First-principles data

In3SbS6 (P21/m) / r²SCAN+rVV10 / density 4.53 g/cm³ / energy above competing phases 32 meV/atom / cohesive energy 3.55 eV/atom
BaInSn (P3m1) / r2SCAN / shear modulus 25 GPa / Young's modulus 61 GPa
MgCdZn2Te4 (I-4), (103) surface / r²SCAN+rVV10 / surface energy 0.57 J/m2
MgGa₂SnN₄ (Pmn2₁) / HSE06 / volume 12.5 Å³/atom
YMg₃Rh (P2₁/m) / r2SCAN / formation energy -0.38 eV/atom
BaZn₂O₃ (Cmc2₁) / HSE06 / theoretical least direct gap 3.55 eV / theoretical band gap with spin-orbit coupling 3.54 eV
Fe₈Al (I4/mmm) / r2SCAN / magnetic moment 2.29 μB/atom
PbTbCuSe₃ (Pnma) / HSE06 (remark: 4f levels left out) / theoretical least direct gap 2.14 eV / theoretical band gap with spin-orbit coupling 1.76 eV
BeCdSn₂P₄ (I4̄) / phonons at Γ and the response to a field (r²SCAN+rVV10) / static permittivity, as AMSET was given it 12.6 / polar phonon's effective energy 39 meV
Ba2(CN2)F2 (Cmce), temperature: 300 / r2SCAN / lattice thermal conductivity along c at 300 K by the Boltzmann equation in r2SCAN 2.87 W/(m K)
Gd₃SbO₃(601̄) surface (C2/m) / r2SCAN (remark: perhaps lowered by a distortion) / surface energy 0.99 J/m2
NbS (P-6m2) / PBEsol / shear modulus 108 GPa / Young's modulus 275 GPa
Rh₂FeAl (Fm3̄m) / r2SCAN / density 8.99 g/cm³ / energy above competing phases -10 meV/atom / cohesive energy 5.51 eV/atom / states at Fermi level 0.95 per eV per atom
Rb2HgSnSe4 (I-42m) / r²SCAN+rVV10 / lattice thermal conductivity in its best direction at 300 K by the Boltzmann equation in r2SCAN 1.13 W/(m K)
ZnFeCrO4 (Imma) / r2SCAN / formation energy -1.97 eV/atom
Tl2Se3 (C2/c) / optB86b-vdW / density 7.78 g/cm³ / energy above competing phases 0 meV/atom